Calculated properties

(111)-oriented CoSi₂ with a bare surface ending in the atomic planes Si, Co, Si, N atom (bonded to 2 H and C, and to Si of the surface) of intact adsorbed tBuNH2, θ = 0.91 nm⁻²; PBEsol ΔSCF on r²SCAN+rVV10 geometries (remark: not checked against measurements); core-level N 1s binding-energy shift (relative to N bonded to 2 H and C in gaseous tBuNH2, after adding the adsorbate-free surface's work function) 0.86 eV
methylated amorphous SiO2 (a model of SiOCH), with 2.8 Si-CH3 and 1.4 OH per nm², reaction C-H* + RuO4 → C-(RuO4·H)* at a full inhibitor layer of acetic acid (bound by AcOH + OH* → C2H3O2* + H2O; 0.7 per nm²), 1.45 nm² cell, gas at 10 Pa; transition-state theory on HSE06-D3(BJ)//r²SCAN+rVV10 (remark: not checked against measurements; one patch of a glass that a learned potential made; the product can fall back, so it assumes a further step that takes 1 s; the slab may have a lower form; with estimated vibrations); log10 of the net rate per site in s⁻¹ at 150 °C, ignoring competing reactions -6.4; log10 of the net rate per site in s⁻¹ at 250 °C, ignoring competing reactions -5.1; log10 of the net rate per site in s⁻¹ at 350 °C, ignoring competing reactions -4.2
(112̄0) surface of α-AlF₃, reaction Al* + F* + H(Me2amd)(g) → Al(Me2amd)* + HF(g) (Me2amd = N,N'-dimethylacetamidinate) at a top Al atom (originally bonded to 5 F), surface unit cell of 1.39 nm²; ωB97M-V//r²SCAN+rVV10 (remark: not checked against measurements); ΔE_uptake of the ligand -0.96 eV
amorphous oxide with a metal composition of In:Ga:Zn = 3:1:2, O atom (bonded to 3 In at 2.07 to 2.14 Å), pristine, quenched model 1; r2SCAN (remark: such values missed their lab check; a learned potential made the glass); C_Q (e²qQ/h) of ¹⁷O 4.98 MHz; EFG asymmetry parameter η 0.12
conversion of adsorbed CHCHCH(O)CHCCC and adsorbed oxygen into adsorbed CCHCH(O)CHCCC and adsorbed OH on Ru(101̄1); harmonic transition-state theory on optB88-vdW//rev-vdW-DF2 (remark: the same calculation in rev-vdW-DF2 missed its lab check on barriers; a much lower path may exist); log10 of the forward rate coefficient in s⁻¹ per surface site at 200 °C, for unit coverages of the reactants -2.3; log10 of the forward rate coefficient in s⁻¹ per surface site at 300 °C, for unit coverages of the reactants 0.5; log10 of the forward rate coefficient in s⁻¹ per surface site at 400 °C, for unit coverages of the reactants 2.4; log10 of the reverse reaction rate per site in s⁻¹ at unit coverages and 300 °C -0.8
the gas-phase dissociative ionization e⁻ + IrCl(OH) → Ir(OH)⁺ + Cl + 2 e⁻; ωB97M-V//ωB97X-D3(BJ) (remark: not checked against measurements); thermodynamic threshold energy at 0 K 12.73 eV
amorphous InGaZnO4, O atom (neighbours Zn at 1.87 Å (which has 4 O), Zn at 1.93 Å (5 O), Ga at 1.95 Å (5 O); 2.6 Å from the defect) at interstitial H (charge -1; as H on metal; nearest metals Ga at 1.8 Å, In at 1.9 Å, Ga at 2.7 Å, Zn at 3.0 Å and In at 3.1 Å); r²SCAN ΔSCF (remark: not checked against measurements; a learned potential made the glass; usually not the lowest form at this charge; without the cell's charged background, about 0.2 eV higher per unit of positive charge); ΔEB(O 1s) with respect to the pristine-film O average -0.54 eV
orthorhombic Si₂ON₂ in Cmc2₁, #36, vanadium incorporated on the Si sublattice; DD-RSH-CAM (remark: this method missed its lab check); q_max (stable charge states) 1 e
substrate-free HfO₂ film 8 cation layers thick, cut parallel to the (110) plane of the monoclinic P21/c crystal, after replacement of 1 O with 1 NH per 38 Å² on each of the two surfaces; r²SCAN+rVV10 (remark: not checked against measurements); mean cation–anion bond length in cation layer 1 (numbered from the surface, average of the two faces) 2.074 Å; mean cation–anion bond length in cation layer 2 (numbered from the surface, average of the two faces) 2.127 Å; mean cation–anion bond length in cation layer 3 (numbered from the surface, average of the two faces) 2.119 Å; mean cation–anion bond length in cation layer 4 (numbered from the surface, average of the two faces) 2.123 Å
gas-phase reaction GeH3(NMe2) → GeH4 + MeN=CH2; r²SCAN-D4//PBE0-D3(BJ) (remark: not checked against measurements); enthalpy of activation, ΔH‡, at T = 298 K for one step 306.3 kJ/mol
the gas-phase dissociation BHMeCl → BHMe + Cl; PBE0-D3(BJ)//ωB97X-D3(BJ) (remark: not checked against measurements); bond strength (BDE, 0 K) 5.30 eV
CH₃F(ads) on Al₃Ti(110) with Al termination; detailed balance with unit sticking on rev-vdW-DF2 (remark: this method missed its lab check on binding energies); log10 of the desorption rate constant in s⁻¹ at 200 °C 12.3; log10 of the desorption rate constant in s⁻¹ at 300 °C 12.6; log10 of the desorption rate constant in s⁻¹ at 400 °C 12.7
gaseous (bis(trimethylsilyl)amido)diethylindium (InEt2(hmds)), N atom (bonded to 2 Si and In), molecule in isolation; HSE06 ΔSCF on r²SCAN+rVV10 geometries (remark: its lab check passed, but lacked some of these elements); vacuum-referenced N 1s core-level binding energy calibrated against one experimental peak 401.56 eV; N 1s core-level shift with respect to N bound to 3 H atoms in gaseous NH₃ -3.96 eV
polar orthorhombic (Pca21) Hf₀.₅Zr₀.₅O₂ with Er on 6.25% of the cation sites and compensating vacancies on 1.56% of the O sites, no applied stress, one SQS realization with cell contents Hf₁₅Zr₁₅Er₂O₆₃; HSE06 (remark: not checked against measurements); bulk modulus (Voigt–Reuss–Hill average) 209 GPa; shear modulus (Voigt–Reuss–Hill average) 104 GPa
gas-phase dissociative attachment (e + HN₃ → NH⁻ + N₂), parent molecule: hydrazoic acid; PBE0-D3(BJ)//ωB97X-D3(BJ) (remark: not checked against measurements); thermodynamic threshold energy at 0 K 0.77 eV
cubic RuAl in Pm3̄m, #221, (3 1̄ 1) free surface, unreconstructed, vicinal to Al-ended (100), second lowest-energy edge termination in PBEsol at midway chemical potentials, whose least coordinated atom is Al with 4 neighbours, with 1 more Al atom per period than the crystal and its terraces would have; PBEsol (remark: not checked against measurements); work function φ 3.95 eV
w-AlN, defect pair of interstitial N and interstitial N, in the q = +2 charge state; r2SCAN; N Bader charge (mean of 2 atoms, 2.8 Å from defect centre) -2.37 e; N Bader charge (mean of 2 atoms, 3.0 Å from defect centre) -2.38 e; Al Bader charge (mean of 2 atoms, 3.1 Å from defect centre) 2.40 e; Bader charge on a single Al atom at 3.4 Å from the defect centre 2.40 e; N Bader charge (mean of 2 atoms, 3.8 Å from defect centre) -2.39 e; Bader charge on a single N atom at 4.6 Å from the defect centre -2.40 e
β-Si3N4 in P63/m, Mg on Si's site, charge -2, Cs symmetry, local vibrational mode: the 2nd highest of 3, mostly of atoms other than the defect's Mg; RPBE at r²SCAN's lattice; harmonic vibrational frequency 1192 cm⁻¹
Y,V-codoped polar orthorhombic ZrO₂ (Pca2₁) with 3.12% Y and 3.12% V on the cation sites, no applied stress, one SQS realization with cell contents Zr₃₀YVO₆₄; HSE06 (remark: not checked against measurements); bulk modulus (Voigt–Reuss–Hill average) 186 GPa; shear modulus (Voigt–Reuss–Hill average) 95 GPa
NH* on Si-terminated PtSi(011) (axis setting b < a < c), 1.58 nm² surface supercell; optB88-vdW//rev-vdW-DF2 (remark: not checked against measurements; the surface itself rearranges; may be far too high, as forms that rebuild the surface were set aside); integral formation energy per adsorbate at 10.1 nm⁻², NH₃(g)/H₂(g) references 0.13 eV; integral formation energy per adsorbate at 13.3 nm⁻², NH₃(g)/H₂(g) references 0.36 eV
wurtzite GaN in P6₃mc, #186, interstitial Ti atom, charge +2, spin 1, about C3v symmetry, nucleus: Ga with 4 N at 1.93 to 2.00 Å, 3.94 Å from the atom with the most spin, mean of 3 alike; HSE06 (remark: the isotropic part lacks core polarization); gallium-69 hyperfine parameter along the principal axis of weakest coupling -1.90 MHz; ⁶⁹Ga A-tensor eigenvalue of intermediate magnitude -1.94 MHz; largest-magnitude principal value of the ⁶⁹Ga hyperfine tensor -2.69 MHz
rupture of the silicon–oxygen bond of the low-k organosilicate model compound Si(CH₃)(OH)₂-OSiH₃ by HF in an aqueous medium, 3 additional explicit H₂O, etchant at 1 mol L⁻¹, associative reaction path; ωB97M-V/C-PCM//B3LYP-D4 (remark: this method missed its lab check; the change with temperature is unreliable); log10 of the Eyring rate constant per bond (s⁻¹) at 80 °C and 1 M etchant -0.1
P21/c monoclinic phase of HfO₂ with Sc dopants on 6.25% of cation sites and Ta co-dopants on 6.25%, no applied stress, one SQS realization with cell contents Hf₂₈Sc₂Ta₂O₆₄; HSE06 (remark: not checked against measurements); calculated E_gap (counting any defect levels) 5.26 eV
the gas-phase reaction SiH3(NMe2) + H2O → SiH3(OH) + HNMe2; ωB97M-V//PBE0-D3(BJ) (remark: not checked against measurements; the barrier from the reactants' complex may be much higher); enthalpy of activation at 298 K (one step, relative to separated reactants) 62.1 kJ/mol; GTS − ΣG(separated reactants) at 298 K and 1 bar, one step 109 kJ/mol; GTS − ΣG(separated reactants) at 500 K and 1 bar, one step 142 kJ/mol; GTS − ΣG(separated reactants) at 700 K and 1 bar, one step 174 kJ/mol
P-4m2 Si₃Ge with 4.17% P substitution on the Si sublattice (1.5×10²¹ cm⁻³), ordered alloy, periodic array of neutral dopants, site beside 4 Si, at the undoped r2SCAN lattice, site symmetry -42m, no spin-orbit coupling; TASK on r²SCAN geometries (remark: the same calculation in HSE06 missed its lab check; another form is close in energy, and other methods may prefer it); Drude effective mass in the c direction of the dopant-free host with the same number of electrons in rigid bands 0.487 m₀; optical effective mass normal to c of the undoped host at the same electron density in the rigid-band approximation 0.438 m₀
second transition state in the aqueous cleavage of the P-O bond of PO(OH)2-OPO(OH)2 (a cluster model of phosphosilicate glass) by HF, 3 further explicit waters, etchant at 1 mol/L, associative path; at this point: H transfer; ωB97M-V/SMD//B3LYP-D4; Wiberg bond index of the P–O bond to the leaving group 0.51; IAO-derived charge of the phosphorus center 2.26 e; IAO-derived partial atomic charge on the O being displaced -0.98 e
uncovered Ir(111) surface, reaction Cu(acac)2 → Cu(acac)* + acac* (dissociative adsorption), surface cell area 1.02 nm²; r²SCAN+rVV10 (remark: crowded by its periodic images; the saddle covers only a later part of the step); net charge of the reacting Ir atom from Bader analysis of the transition state 0.02 e; net charge of the reacting Cu atom from Bader analysis of the transition state 0.79 e
shorted SrRuO₃(001)/PbTiO₃(001)/SrRuO₃(001) MFM stack (tetragonal P4mm ferroelectric, RuO₂ electrode termination), 9-cation-layer film, PbO termination, SrRuO₃ (cubic perovskite) strained to the film lattice, abrupt monodomain model; TASK on r²SCAN+rVV10 geometries (remark: the same calculation in HSE06 missed its lab check; the film is so thin that its interfaces distort its middle); electron barrier height for polarization directed away from the interface 1.15 eV; Schottky barrier for electrons ΦBn (P toward the contact) 0.48 eV; hole Schottky barrier height with polarization pointing away from the interface 1.24 eV; hole SBH at the interface on the head side of the polarization vector 1.92 eV
amorphous ternary oxide containing gallium and zinc in a mole ratio of 1 to 5, O atom (bonded to 4 Zn; 3.66 Å from the defect) at an O vacancy holding one H (charge -1; as H on metal; the missing O was bonded to 4 Zn; nearest metals Zn at 1.4 Å, Zn at 1.6 Å, Zn at 1.8 Å, Zn at 2.2 Å and Zn at 3.6 Å); r2SCAN (remark: not checked against measurements; a learned potential made the glass; metals trap two of the electrons, and in HSE06 such forms are almost never as stable as charge +1; without the cell's charged background, about 0.2 eV higher per unit of positive charge; with the core hole its sign may differ); O 1s XPS binding energy shift (initial-state approximation) referenced to the mean of all O sites in the defect-free film -0.64 eV; O 1s binding energy shift without final-state effects, relative to the same atom in the absence of the defect -0.07 eV
gaseous NbMe5, name: pentamethylniobium; ωB97M-V//ωB97X-D3(BJ); E(cation//cation) − E(cation//neutral) -1.11 eV; E(anion, optimized) − E(anion, neutral geometry) -0.23 eV
electron-impact fragmentation of Be(OH)₂ gas into the positive ion Be(OH)⁺ and the negative ion OH⁻; r²SCAN-D4//ωB97X-D3(BJ) (remark: not checked against measurements); thermodynamic threshold energy at 0 K 12.38 eV
Si_W in W(110) (site depth 2.2 Å); r²SCAN+rVV10 on rescaled rev-vdW-DF2 geometries (remark: the same calculation in rev-vdW-DF2 missed its lab check on pure metals); formation energy of substitutional Si on the W site (referenced to the elemental solids) 0.68 eV; E_segr from a like site at 4.4 Å depth to this site (negative if exothermic) 0.15 eV